SrAuP (P63/mmc), (10-12) surface | r²SCAN+rVV10 | specific surface energy 0.90 J m⁻²
AgSc5S8 (silver scandium sulfide) (F-43m) | r²SCAN | calculated energy band gap 1.70 eV
orthorhombic BiMnO3 | r²SCAN | mean atomic volume 11.9 Å3/atom
Fe-Co-Al compound FeCo3Al2 (P4/mmm) | r²SCAN+DMFT at 600 K with a fixed double counting, paramagnetic | DMFT-calculated electronic gap of the paramagnet 0.0 eV | largest unscreened (instantaneous) local moment along one axis within DMFT 2.75 μ_B | largest long-time local moment (z component, paramagnetic DMFT) 2.51 μ_B
tetragonal CaWO4 | r²SCAN | volumetric mass density 6.13 g/cc | signed distance to the hull of all other phases (positive above) -135 meV per atom | cohesive energy (E_coh) 6.44 eV per atom [measured: density 6.062 g/cm³ (scheelite)]
In2Te2S (R3m) | r²SCAN+rVV10 | magnetic moment 0.00 μB per atom
AlSiCN (Pmc21) | r²SCAN | bulk modulus K 216 GPa
BiAlS2 (bismuth aluminum sulfide) (P21) | r²SCAN (remark: without spin-orbit coupling) | calculated energy band gap 0.72 eV